Simulation summary

PBE+D3 predicts that a C-on-N substitution in Al2NP (R-3m) (25% C) has a near-Fermi-level density of states (DOS, window half-width ≈ 0.4 eV) of 0.194 states/eV per atom.
DFT-LDA gives BiSbBr6 (C2) a ΔE_f of -1.05 eV atom⁻¹.
PET-MAD-S 1.6 (machine-learned potential) predicts that a neutral As vacancy (site 2 of 5) in In2Ga3As5 (indium gallium arsenide) (Cm) (30-atom cell, from the pure elements) has an E_f of 2.10 eV.
r2SCAN+D3(BJ) predicts that a 2D sheet of silicon disulfide (SiS2) (P42/nmc) (3 layers) has an EA of 3.88 eV.